Computed values

According to HSE, a magnesium germanium phosphide (101) [I-42d]/silver gallium selenide (101) [I-42d] junction, coincidence cell 3 (remark: this method missed its lab check) has a VBM of MgGeP2 relative to AgGaSe2 of -0.12 eV.
At the r²SCAN+rVV10 with HSE06 band edges level, P-4m2 CdZnTe2(100) [zincblende (110)] on Fd-3m C(110) (remark: this method missed its lab check) shows a VBM of CdZnTe2 relative to C of 0.15 eV.
At the r²SCAN+rVV10 with HSE06 band edges level, a niobium iron antimonide (110) [F-43m]/zinc monoantimonide (010) [Pbca] junction (remark: this method missed its lab check) shows a VBM of NbFeSb relative to ZnSb of -0.40 eV and a CBM of NbFeSb relative to ZnSb of 0.28 eV.
At the r²SCAN+rVV10 level, F-43m GaAs(111)B on F-43m AlAs(111)A, fit 3 (remark: not checked against measurements) shows a VBM of GaAs relative to AlAs of 0.54 eV and a CBM of GaAs relative to AlAs of -0.21 eV. As measured, the interface of AlAs with GaAs has a valence band offset of 0.4 eV (in size, film, (110) face, GaAs grown on AlAs, MBE at 580 C). As measured, the interface of GaAs with AlAs has a conduction band offset of 0.29 eV (AlAs's edge is the higher, 300 K).
According to r²SCAN+rVV10 with HSE06 band edges, a Mg2NF(001) [I41/amd]/AlInAs2(001) [P-4m2] [zincblende (100)] junction (remark: this method missed its lab check) has a VBM of Mg2NF relative to AlInAs2 of -1.63 eV and a CBM of Mg2NF relative to AlInAs2 of 0.64 eV.
According to r²SCAN+rVV10 with HSE06 band edges, a RbErO2(0001) [R-3m]/germanium dioxide (10-10) [P3121] junction (remark: 4f levels left out) has a VBM of RbErO2 relative to GeO2 of 4.52 eV and a CBM of RbErO2 relative to GeO2 of 4.18 eV.
At the r²SCAN+rVV10 with HSE06 band edges level, an indium monoselenide (0001) [P63/mmc]/Sb2TeSe2(0001) [R3m] junction (remark: this method missed its lab check) shows a VBM of InSe relative to Sb2TeSe2 of -0.57 eV and a CBM of InSe relative to Sb2TeSe2 of 0.22 eV.
At the r²SCAN+rVV10 with HSE06 band edges level, a carbon(100) [Fd-3m]/thallium(I) oxide (0001) [R-3m] junction shows a VBM of C relative to Tl2O of -0.11 eV and a CBM of C relative to Tl2O of 4.28 eV.
According to r²SCAN+rVV10 with dielectric-dependent hybrid r²SCAN band edges, a zinc tin arsenide (100) [I-42d]/cadmium tin arsenide (100) [I-42d] junction, coincidence cell 2 (remark: not checked against measurements) has a VBM of ZnSnAs2 relative to CdSnAs2 of 0.04 eV.
According to r²SCAN+rVV10 with HSE06 band edges, a rubidium iodate (11-20) [R3m]/cadmium tin arsenide (101) [I-42d] junction has a VBM of RbIO3 relative to CdSnAs2 of -2.41 eV and a CBM of RbIO3 relative to CdSnAs2 of 1.00 eV.
At the r²SCAN+rVV10 with HSE06 band edges level, a germanium telluride (11-20) [R3m]/zinc telluride (110) [F-43m] junction (remark: this method missed its lab check) shows a VBM of GeTe relative to ZnTe of 0.66 eV.
At the r²SCAN+rVV10 with HSE06 band edges level, a thallium indium ditelluride (100) [I4/mcm]/silica(101) [I-42d] junction shows a VBM of TlInTe2 relative to SiO2 of 4.73 eV and a CBM of TlInTe2 relative to SiO2 of -2.25 eV.